r²SCAN predicts that SrZrO3 (Pnma) has a net spin moment of 0.00 Bohr magnetons per atom.
r²SCAN gives V2AlC MAX phase (P63/mmc) a net spin moment of 0.00 Bohr magnetons per atom.
r²SCAN gives VCrSi4 (P2) a net spin moment of 0.16 Bohr magnetons per atom.
PBEsol predicts that SrTa2Sb2O9 (Fmm2) has a net spin moment of 0.00 Bohr magnetons per atom.
r²SCAN gives orthorhombic Sc6SiS4 (Cmcm) (remark: the magnetic order is undecided) a net spin moment of 0.00 Bohr magnetons per atom.
r²SCAN predicts that monoclinic Zn3TeS2 (Cc) has a net spin moment of 0.00 Bohr magnetons per atom.
r²SCAN predicts that InGa3O6 (P-1) has a net spin moment of 0.00 Bohr magnetons per atom.
r²SCAN gives RhIr (R-3m) a net spin moment of 0.00 Bohr magnetons per atom.